First-principles data

underdense amorphous InGaZnO4 of density 5.53 g/cm³, O atom (bonded to 2 Ga and 1 Zn; 2.81 Å from the defect) at an O vacancy holding two H (charge +2; as one H on metal and a hydroxyl; the missing O was bonded to 1 In and 2 Ga; nearest metals Ga at 1.7 Å, In at 2.2 Å, Ga at 2.5 Å, Zn at 3.0 Å and Ga at 3.5 Å) by LAK on r2SCAN geometries (remark: such values missed their lab check; a learned potential made the glass) -> nuclear quadrupole coupling constant C_Q of ¹⁷O 4.44 MHz